First-principles data

Q: What does r²SCAN+rVV10 give for Rb$_{6}$Br$_{5}$F (No. 12)?
A: The ⟨q$_{Bader}$⟩(Rb) is 0.84 e, the ⟨q$_{Bader}$⟩(Br) is -0.83 e and the ⟨q$_{Bader}$⟩(F) is -0.89 e.

Q: What does r2SCAN give for VSbSe$_{4}$O$_{12}$ (No. 14)?
A: The ⟨q$_{Bader}$⟩(V) is 2.01 e, the ⟨q$_{Bader}$⟩(Sb) is 3.12 e, the ⟨q$_{Bader}$⟩(Se) is 2.11 e and the ⟨q$_{Bader}$⟩(O) is -1.13 e.

Q: What does r2SCAN give for CuPd$_{4}$Se$_{8}$ (copper palladium selenide) (No. 166)?
A: The ⟨q$_{Bader}$⟩(Cu) is 0.52 e, the ⟨q$_{Bader}$⟩(Pd) is 0.32 e and the ⟨q$_{Bader}$⟩(Se) is -0.23 e.

Q: What does r2SCAN give for K$_{3}$Ru$_{2}$O$_{6}$ (potassium ruthenium oxide) (No. 146)?
A: The ⟨q$_{Bader}$⟩(K) is 0.86 e, the ⟨q$_{Bader}$⟩(Ru) is 1.83 e and the ⟨q$_{Bader}$⟩(O) is -1.04 e.

Task: estimate the r2SCAN result for the Ag-Zn-Al compound Ag$_{7}$Zn$_{3}$Al$_{2}$ (No. 2).
Answer: ⟨q$_{Bader}$⟩(Ag) -0.39 e, ⟨q$_{Bader}$⟩(Zn) 0.14 e and ⟨q$_{Bader}$⟩(Al) 1.16 e

Task: estimate the r²SCAN+rVV10 result for C8H9ClN4O (P-1).
Answer: ⟨q$_{Bader}$⟩(C) 0.55 e, ⟨q$_{Bader}$⟩(H) 0.31 e, ⟨q$_{Bader}$⟩(O) -1.15 e, ⟨q$_{Bader}$⟩(N) -1.32 e and ⟨q$_{Bader}$⟩(Cl) -0.76 e

Task: estimate the r²SCAN+rVV10 result for CsLiPaTe$_{3}$ (cesium lithium protactinium telluride) (No. 11).
Answer: ⟨q$_{Bader}$⟩(Cs) 0.79 e, ⟨q$_{Bader}$⟩(Li) 0.87 e, ⟨q$_{Bader}$⟩(Pa) 1.92 e and ⟨q$_{Bader}$⟩(Te) -1.19 e

Task: estimate the r2SCAN result for the Ag-Zn-Al compound Ag$_{2}$Zn$_{8}$Al$_{3}$ (No. 10).
Answer: ⟨q$_{Bader}$⟩(Ag) -0.50 e, ⟨q$_{Bader}$⟩(Zn) -0.15 e and ⟨q$_{Bader}$⟩(Al) 0.74 e

Task: estimate the r2SCAN result for the Hf-Rh-Zn compound HfRhZn$_{3}$ (No. 11).
Answer: ⟨q$_{Bader}$⟩(Hf) 1.65 e, ⟨q$_{Bader}$⟩(Rh) -1.15 e and ⟨q$_{Bader}$⟩(Zn) -0.17 e

Task: estimate the r2SCAN result for the La-Pt-Ga compound La$_{2}$Pt$_{9}$Ga$_{16}$ (No. 71).
Answer: ⟨q$_{Bader}$⟩(La) 1.63 e, ⟨q$_{Bader}$⟩(Pt) -1.35 e and ⟨q$_{Bader}$⟩(Ga) 0.56 e

Q: What does r²SCAN+rVV10 give for LaBiCl$_{6}$ (lanthanum bismuth chloride) (No. 12)?
A: The ⟨q$_{Bader}$⟩(La) is 2.13 e, the ⟨q$_{Bader}$⟩(Bi) is 1.79 e and the ⟨q$_{Bader}$⟩(Cl) is -0.65 e.

Task: estimate the r2SCAN result for the Ba-Sr-Ga-Sn compound Ba$_{4}$SrGa$_{5}$Sn (No. 187).
Answer: ⟨q$_{Bader}$⟩(Ba) 1.09 e, ⟨q$_{Bader}$⟩(Sr) 1.30 e, ⟨q$_{Bader}$⟩(Ga) -0.68 e and ⟨q$_{Bader}$⟩(Sn) -2.28 e